YPb2 (P6/mmm) by GGA-PBE → average vF 6.057 10⁵ m/s
tetragonal AlCuO2 (P4/mmm) by vdW-DF-cx → average vF 1.826 10⁵ m/s
rocksalt BiY by GGA-PBE → average vF 6.954 10⁵ m/s
cubic BiI (Pm-3m) by PBE+D3(BJ) → average vF 8.072 10⁵ m/s, ΔE relative to C2/m 477.1 meV/atom
hexagonal HfN (P63/mmc), +1.2% [0001] uniaxial strain by GGA-PBEsol (remark: doubtful) → average vF 5.101 10⁵ m/s
alpha′-InAg3, external pressure of 10 GPa by SCAN → average vF 13.67 10⁵ m/s
Cu2SbBr (P3m1) by GGA-PBE (remark: doubtful) → average vF 6.367 10⁵ m/s
cubic ScZr3 (Pm-3m) by r²SCAN → average vF 3.113 10⁵ m/s
hcp Zn by GGA-PBE (remark: doubtful) → average vF 14.50 10⁵ m/s
Cu3In (P-3m1) by LDA → average vF 8.591 10⁵ m/s
SrCd2Ag (P4/mmm), on the lattice of SrIn2Ag by PBE+D3(BJ) → average vF 5.750 10⁵ m/s
hexagonal SnGeN2 (P-6m2), at the lattice parameters of ZnGeN2 by rev-vdW-DF2 (remark: doubtful) → average vF 4.731 10⁵ m/s
CoPdSi2 (P4mm) by GGA-PBEsol → average vF 3.676 10⁵ m/s
B2 AlIr by GGA-PBEsol → average vF 3.988 10⁵ m/s, free-carrier plasma energy averaged over all directions 4.399 eV, ρ0λ averaged over transport directions 22.82 10⁻¹⁶ Ω m²
1T-PdSe2 (P-3m1) by rVV10 (remark: doubtful) → average vF 4.951 10⁵ m/s
trigonal ZnCoOSe (P3m1) by GGA-PBEsol → average vF 2.134 10⁵ m/s, spin polarization ratio near the Fermi energy -73.75 %, largest atomic spin magnetic moment 2.338 Bohr magnetons, polycrystalline shear modulus in the Voigt-Reuss-Hill approximation 15.04 GPa, Young's modulus (Voigt–Reuss–Hill average) 42.64 GPa, c11 101.4 GPa